{"formula": "Ba₂Hf₃O₈", "sg": "C2/m", "xc": "LDA", "calculated Eg [eV]": 4.0}